DFT results

At the r2SCAN+rVV10 level, Y3BiS6 (space group R-3) (at 600 K) shows a lattice thermal conductivity κL of 1.7 W/m-K, an isotope-pure lattice thermal conductivity (LTC) of 1.7 W/m-K, a lattice thermal conductivity κL for 100 nm grains of 1.2 W/m-K, a thermal diffusivity of the lattice of 1.1 mm²/s, a volumetric heat capacity at constant volume of 1.56 MJ/(m³ K) and an anharmonic phonon linewidth as a percentage of phonon frequency (weighted by heat capacity) of 3.9.
At the r2SCAN level, La2HfO5 (space group Pnma, #62) (T = 600 K) shows an a-axis lattice thermal conductivity of 2.1 W/m-K, a b-axis lattice thermal conductivity of 4.4 W/m-K and a c-axis phonon thermal conductivity kph of 2.1 W/m-K.
According to r2SCAN, Zn5SeS4 (space group I-4m2) (at 300 K) has a lattice thermal conductivity κL of 18 W/m-K, an isotope-pure lattice thermal conductivity (LTC) of 19 W/m-K, a lattice thermal conductivity κL for 100 nm grains of 6.6 W/m-K, a thermal diffusivity of the lattice of 9.7 mm²/s, a volumetric heat capacity at constant volume of 1.87 MJ/(m³ K) and an anharmonic phonon linewidth as a percentage of phonon frequency (weighted by heat capacity) of 1.6.
At the r2SCAN+rVV10 level, Ca6Te5 (space group C2/m, #12) (T = 300 K) shows an a-axis lattice thermal conductivity of 4.8 W/m-K, a b-axis lattice thermal conductivity of 4.2 W/m-K and a c-axis phonon thermal conductivity kph of 4.9 W/m-K.
According to r2SCAN, t-aluminium trifluoride (T = 600 K) has a lattice thermal conductivity κL of 3.3 W/m-K, an isotope-pure lattice thermal conductivity (LTC) of 3.3 W/m-K, a lattice thermal conductivity κL for 100 nm grains of 3.2 W/m-K, a thermal diffusivity of the lattice of 1.0 mm²/s, a volumetric heat capacity at constant volume of 3.26 MJ/(m³ K) and an anharmonic phonon linewidth as a percentage of phonon frequency (weighted by heat capacity) of 4.6.
According to r2SCAN+U, MnPdTeO6 (space group P-31c, #163) (T = 600 K) has an a-axis lattice thermal conductivity of 7.5 W/m-K, a b-axis lattice thermal conductivity of 7.5 W/m-K and a c-axis phonon thermal conductivity kph of 2.9 W/m-K.
According to r2SCAN+rVV10, Cu2HgSnTeSe3 (space group Cm, #8) (T = 300 K) has a lattice thermal conductivity κL of 1.7 W/m-K, an isotope-pure lattice thermal conductivity (LTC) of 1.7 W/m-K, a lattice thermal conductivity κL for 100 nm grains of 1.0 W/m-K, a thermal diffusivity of the lattice of 1.1 mm²/s, a volumetric heat capacity at constant volume of 1.56 MJ/(m³ K) and an anharmonic phonon linewidth as a percentage of phonon frequency (weighted by heat capacity) of 4.3.
At the r2SCAN level, Li16Ta2ON8 (space group R-3, #148) (T = 600 K) shows an a-axis lattice thermal conductivity of 2.8 W/m-K, a b-axis lattice thermal conductivity of 2.8 W/m-K and a c-axis phonon thermal conductivity kph of 2.8 W/m-K.
At the r2SCAN level, BaLaAlO4 (space group P212121) (at 300 K) shows an a-axis lattice thermal conductivity of 2.2 W/m-K, a b-axis lattice thermal conductivity of 2.2 W/m-K and a c-axis phonon thermal conductivity kph of 2.2 W/m-K.
At the r2SCAN+rVV10 level, BaS3 (barium trisulfide) (space group P-421m, #113) (T = 600 K) shows an a-axis lattice thermal conductivity of 1.2 W/m-K, a b-axis lattice thermal conductivity of 1.2 W/m-K and a c-axis phonon thermal conductivity kph of 1.1 W/m-K.
According to r2SCAN, SrVTeO6 (space group P-31c) (at 600 K) has an a-axis lattice thermal conductivity of 2.3 W/m-K, a b-axis lattice thermal conductivity of 2.3 W/m-K and a c-axis phonon thermal conductivity kph of 1.4 W/m-K.
According to r2SCAN+rVV10, Cs2LiRuCl6 (space group P-3m1, #164) (T = 300 K) has a lattice thermal conductivity κL of 1.0 W/m-K, an isotope-pure lattice thermal conductivity (LTC) of 1.0 W/m-K, a lattice thermal conductivity κL for 100 nm grains of 0.84 W/m-K, a thermal diffusivity of the lattice of 0.67 mm²/s, a volumetric heat capacity at constant volume of 1.49 MJ/(m³ K) and an anharmonic phonon linewidth as a percentage of phonon frequency (weighted by heat capacity) of 7.5.